Simulation summary

CCSD(T)//ωB97X-D3(BJ) run on the gas-phase dissociative electron attachment e⁻ + Hdmamp → (CH3)2NCH2C(CH3)2⁻ + OH, parent molecule: 1-dimethylamino-2-methyl-2-propanol (remark: not checked against measurements) finished: thermochemical threshold energy at 0 K = 3.87 eV
CCSD(T)//ωB97X-D3(BJ) run on gas-phase ion-pair formation e⁻ + AlMe2(NEt2) → AlMe2⁻ + NEt2⁺ (rearranged) + e⁻ (remark: not checked against measurements) finished: thermochemical threshold energy at 0 K = 8.26 eV
CCSD(T)//ωB97X-D3(BJ) run on gas-phase dissociative ionization e⁻ + CoCl2(NHMe2) → CoCl2 + HNMe2⁺ + 2 e⁻ (remark: not checked against measurements) finished: thermochemical threshold energy at 0 K = 9.75 eV
ωB97M-V//ωB97X-D3(BJ) run on gas-phase dissociative electron attachment e⁻ + Cu(Me-amd)2 → Cu(Me-amd) + Me-amd⁻, Me-amd: N,N'-dimethylacetamidinato (remark: not checked against measurements) finished: thermochemical threshold energy at 0 K = 1.11 eV
PBE0-D3(BJ)//ωB97X-D3(BJ) run on the gas-phase dissociative ionization e⁻ + Zr(OMe)4(SMe2) → Zr(OMe)4⁺ + Me2S + 2 e⁻ (remark: not checked against measurements) finished: thermochemical threshold energy at 0 K = 9.21 eV
ωB97M-V//ωB97X-D3(BJ) run on gas-phase ion-pair formation e⁻ + NbCl4(NHtBu) → NbCl4⁻ + NHtBu⁺ (rearranged) + e⁻ (remark: not checked against measurements) finished: thermochemical threshold energy at 0 K = 4.77 eV
CCSD(T)//ωB97X-D3(BJ) run on gas-phase dissociative ionization e⁻ + Sc(iPr)Cl2 → ScCl2 + iPr⁺ + 2 e⁻ (remark: not checked against measurements) finished: thermochemical threshold energy at 0 K = 10.50 eV
B2GP-PLYP-D3(BJ)//ωB97X-D3(BJ) run on gas-phase dissociative ionization e⁻ + TiH(vinyl)3 → TiH(vinyl)2 + C2H3⁺ + 2 e⁻ (remark: not checked against measurements) finished: thermochemical threshold energy at 0 K = 11.55 eV
r2SCAN-D4//ωB97X-D3(BJ) run on the gas-phase dissociative electron attachment e⁻ + TeCl(OtBu) → TeCl⁻ + OtBu (remark: not checked against measurements) finished: thermochemical threshold energy at 0 K = -0.06 eV
ωB97M-V//ωB97X-D3(BJ) run on the gas-phase dissociative ionization e⁻ + Nb(tBu)Cl4 → NbCl4 + tBu⁺ + 2 e⁻ (remark: not checked against measurements) finished: thermochemical threshold energy at 0 K = 7.73 eV
PBE0-D3(BJ)//ωB97X-D3(BJ) run on gas-phase dissociative electron attachment e⁻ + NbPhF4 → NbPhF3⁻ + F (remark: not checked against measurements; a ground state's spin is unsure) finished: thermochemical threshold energy at 0 K = 3.92 eV
r2SCAN-D4//ωB97X-D3(BJ) run on Mo(CO)5⁺ + pyridine + 2 e⁻ channel of gas-phase electron-impact ionization of Mo(CO)5(py), py: pyridine (remark: not checked against measurements) finished: thermochemical threshold energy at 0 K = 9.94 eV